crystal  symmetry  functional  density of states within about 0.4 eV of the Fermi level [states/eV per atom]
Ta2MoCo9  P-3m1  PBEsol+SOC  0.991